We ran HSE06 on monoclinic In6N2P3Sb [Pm] (-0.5% (010) biaxial strain) and found that its density of states within about 0.4 eV of the Fermi level is 0.057 states/eV per atom.
We ran vdW-DF-C09 on hexagonal TaW3Se8 [P-6m2] and found that its density of states within about 0.4 eV of the Fermi level is 0.202 states/eV per atom.
When trigonal La2Ag2ZnCd [P-3m1] is calculated with HSE06, the density of states within about 0.4 eV of the Fermi level is 0.601 states/eV per atom.
When orthorhombic HfZr2Ni4Ge4 [Immm] (+0.5% [100] uniaxial strain) is calculated with vdW-DF2, the density of states within about 0.4 eV of the Fermi level is 0.445 states/eV per atom.
We ran PBEsol on tetragonal Co6BSnPb [P42/mmc] and found that its density of states within about 0.4 eV of the Fermi level is 1.287 states/eV per atom, its spin polarisation near the Fermi level is -28.22 %, its largest spin moment on one atom is 0.474 μB and its energy relative to the F-43m order is -3.196 meV/atom.
When Y2NiPdAs2 [Pmc21] (+1.6% uniaxial strain along [010]) is calculated with r2SCAN, the density of states within about 0.4 eV of the Fermi level is 0.350 states/eV per atom, the energy relative to the unstrained cell is 1.746 meV/atom and the uniaxial stress, positive in tension is 1.964 GPa.
We ran PBEsol on trigonal Al9Tl3N2 [P-3m1] and found that its density of states within about 0.4 eV of the Fermi level is 0.356 states/eV per atom.
When tetragonal BaSrCo4P8 [P4/mmm] (+3% (001) biaxial strain) is calculated with WC, the density of states within about 0.4 eV of the Fermi level is 0.558 states/eV per atom.
We ran MS2 on orthorhombic Ta2NbW5 [Cmmm] and found that its density of states within about 0.4 eV of the Fermi level is 0.537 states/eV per atom.
When VPt2SSe5 [P3m1] (no spin) is calculated with rVV10, the density of states within about 0.4 eV of the Fermi level is 0.552 states/eV per atom and the energy relative to the ferromagnetic start is 217.4 meV per V atom.
We ran PBEsol on cubic MoO2 [Pa-3] and found that its density of states within about 0.4 eV of the Fermi level is 0.486 states/eV per atom, its spin polarisation near the Fermi level is 23.88 % and its largest spin moment on one atom is 1.656 μB.
When trigonal TaNbW2Co8 [P3m1] is calculated with WC, the density of states within about 0.4 eV of the Fermi level is 1.475 states/eV per atom.
When triclinic Y2TiMoCSi2 [P1] is calculated with HSE06, the density of states within about 0.4 eV of the Fermi level is 0.343 states/eV per atom, the spin polarisation near the Fermi level is 3.10 % and the largest spin moment on one atom is 0.393 μB.
When orthorhombic Au8In2SnPbSb4 [Cmmm] is calculated with r2SCAN, the density of states within about 0.4 eV of the Fermi level is 0.414 states/eV per atom.
We ran optB88-vdW on triclinic C4N5Se3 [P-1] (at a pressure of 4.5 GPa) and found that its density of states within about 0.4 eV of the Fermi level is 0.157 states/eV per atom.
When monoclinic Si8Ge3C3Sn2 [Pm] (at a pressure of 1.5 GPa) is calculated with LDA, the density of states within about 0.4 eV of the Fermi level is 0.122 states/eV per atom.